Calculated properties

[ωB97M-V//ωB97X-D3(BJ)] splitting of a free TiCl₄ molecule into neutral TiCl₃ and Cl fragments (remark: not checked against measurements; unsure, as CCSD(T) disagrees): bond dissociation energy at 0 K = 3.61 eV
[CCSD(T)//ωB97X-D3(BJ)] cleavage of the Mo(CO)₂–N₂ bond in gas-phase Mo(CO)₂(N₂) (remark: not checked against measurements; some of this molecule's thresholds have a large triples correction; a ground state's spin is unsure): bond dissociation energy at 0 K = 1.26 eV
[CCSD(T)//ωB97X-D3(BJ)] splitting of a free MoF₄(OH) molecule into neutral MoF₃(OH) and F fragments (remark: not checked against measurements; some of this molecule's thresholds have a large triples correction): bond dissociation energy at 0 K = 4.34 eV
[r2SCAN-D4//ωB97X-D3(BJ)] gas-phase dissociation Mo(cod) → Mo + cod, cod: 1,5-cyclooctadiene (remark: not checked against measurements): bond dissociation energy at 0 K = 1.79 eV
[r2SCAN-D4//ωB97X-D3(BJ)] the gas-phase dissociation AsH2(NEt2) → AsH2 + NEt2 (remark: not checked against measurements): bond dissociation energy at 0 K = 1.95 eV
[r2SCAN-D4//ωB97X-D3(BJ)] gas-phase dissociation Me2CO → CH3CO + CH3, parent molecule: acetone (remark: not checked against measurements): bond dissociation energy at 0 K = 3.30 eV
[r2SCAN-D4//ωB97X-D3(BJ)] gas-phase dissociation S(OH)(OEt) → S(OEt) + OH (remark: not checked against measurements): bond dissociation energy at 0 K = 2.99 eV
[r2SCAN-D4//ωB97X-D3(BJ)] gas-phase dissociation MoO2(OEt) → MoO2 + OEt (remark: not checked against measurements; a structure keeps a stray imaginary mode): bond dissociation energy at 0 K = 4.37 eV
[B2GP-PLYP-D3(BJ)//ωB97X-D3(BJ)] the gas-phase dissociation InCl(AsH3) → InCl + AsH3 (remark: not checked against measurements): bond dissociation energy at 0 K = 0.21 eV
[CCSD(T)//ωB97X-D3(BJ)] reaction In(OH₂)(g) → In(g) + H₂O(g) (remark: not checked against measurements): bond dissociation energy at 0 K = 0.10 eV
[ωB97M-V//ωB97X-D3(BJ)] gas-phase dissociation SiH2F(NsBu2) → SiH2F + NsBu2 (remark: not checked against measurements): bond dissociation energy at 0 K = 4.22 eV
[ωB97M-V//ωB97X-D3(BJ)] gas-phase dissociation Fe(CO)4(SMe2) → Fe(CO)3(SMe2) + CO (remark: not checked against measurements; the double hybrid and the other functionals disagree; a ground state's spin is unsure): bond dissociation energy at 0 K = 1.12 eV
[PBE0-D3(BJ)//ωB97X-D3(BJ)] gas-phase dissociation NEt → H2CN + CH3, parent molecule: ethylnitrene (remark: not checked against measurements): bond dissociation energy at 0 K = 1.08 eV
[ωB97M-V//ωB97X-D3(BJ)] splitting of a free SnF₄(CO) molecule into neutral SnF₃(CO) and F fragments (remark: not checked against measurements): bond dissociation energy at 0 K = 4.64 eV
[B2GP-PLYP-D3(BJ)//ωB97X-D3(BJ)] gas-phase dissociation GaPhCl2 → GaPhCl + Cl (remark: not checked against measurements): bond dissociation energy at 0 K = 4.40 eV
[ωB97M-V//ωB97X-D3(BJ)] gas-phase dissociation c-Si6H12 → H11Si6 (SMILES [SiH]1[SiH2][SiH2][SiH2][SiH2][SiH2]1) + H, parent molecule: cyclohexasilane (remark: not checked against measurements): bond dissociation energy at 0 K = 3.64 eV